DFT results

Task: estimate the LDA on r²SCAN+rVV10 geometries result for a free-standing (001) slab of monoclinic (P21/c) HfO2 with 6 cation layers (bare 2×1 supercell of 53 Å² with 1 Ca substituting for Hf and 1 O vacancy, dopants in cation layer 2 from the surface) (remark: not checked against measurements; includes a lasting rearrangement of the host; includes a move of the O vacancy to the surface).
Answer: dopant solution energy per Ca atom, rock-salt CaO consumed and monoclinic HfO2 released 0.733 eV per Ca and doping-induced change in the vacuum level difference (dopant-side surface minus opposite surface) -0.25 eV